Computed values

r2SCAN predicts that ordered YTaGe0.5Si0.5 (P4mm) has a phonon-induced electrical resistivity parallel to the basal plane at room temperature of 77.54 μΩ-cm, a phonon resistivity ρph parallel to c at room temperature of 104.5 μΩ-cm, an electron-phonon coupling constant λ of 0.716 and an electron mean free path λ (300 K) of 2.738 nm.
r2SCAN predicts that AuNb4SiC2 (P-6m2) has a phonon-induced electrical resistivity parallel to the basal plane at room temperature of 49.92 μΩ-cm, a phonon resistivity ρph parallel to c at room temperature of 85.33 μΩ-cm, an electron-phonon coupling constant λ of 0.614 and an electron mean free path λ (300 K) of 3.969 nm.
PBEsol gives CuZrMg (P4/nmm) (keeping the MgZrAg lattice) a phonon-induced electrical resistivity parallel to the basal plane at room temperature of 19.36 μΩ-cm, a phonon resistivity ρph parallel to c at room temperature of 25.52 μΩ-cm, an electron-phonon coupling constant λ of 0.314 and an electron mean free path λ (300 K) of 8.769 nm.
PBEsol predicts that ZrSnTe (P4/nmm) has a phonon-induced electrical resistivity parallel to the basal plane at room temperature of 22.28 μΩ-cm, a phonon resistivity ρph parallel to c at room temperature of 160.5 μΩ-cm, an electron-phonon coupling constant λ of 0.136 and an electron mean free path λ (300 K) of 13.48 nm.
r2SCAN gives InAu2 (I4/mmm) a phonon-induced electrical resistivity parallel to the basal plane at room temperature of 9.035 μΩ-cm, a phonon resistivity ρph parallel to c at room temperature of 8.808 μΩ-cm, an electron-phonon coupling constant λ of 0.514 and an electron mean free path λ (300 K) of 10.75 nm.
r2SCAN gives AlHf4P (I422) a phonon-induced electrical resistivity parallel to the basal plane at room temperature of 38.09 μΩ-cm, a phonon resistivity ρph parallel to c at room temperature of 24.39 μΩ-cm, an electron-phonon coupling constant λ of 0.229 and an electron mean free path λ (300 K) of 9.439 nm.
r2SCAN gives CuMo4 (I4/m) a phonon-induced electrical resistivity parallel to the basal plane at room temperature of 46.10 μΩ-cm, a phonon resistivity ρph parallel to c at room temperature of 28.84 μΩ-cm, an electron-phonon coupling constant λ of 0.896 and an electron mean free path λ (300 K) of 2.825 nm.
PBEsol predicts that Zn3Cu2 (P-3m1) (keeping the Cu2Al3 lattice) has a phonon-induced electrical resistivity parallel to the basal plane at room temperature of 9.700 μΩ-cm, a phonon resistivity ρph parallel to c at room temperature of 10.57 μΩ-cm, an electron-phonon coupling constant λ of 0.627 and an electron mean free path λ (300 K) of 8.422 nm. Experiment gives unstrained Cu0.4Zn0.6 (alloy, γ, I-43m) a resistivity of 12 μΩ cm (298 K, approximate, read from composition curve).